* Sr2ZrRuO6 (I4/m), -2.4% biaxial strain in the (100) plane: MS2 density of states within about 0.2 eV of the Fermi level 0.208 states/eV per atom, spin polarisation near the Fermi level -99.57 %, largest spin moment on one atom 1.424 μB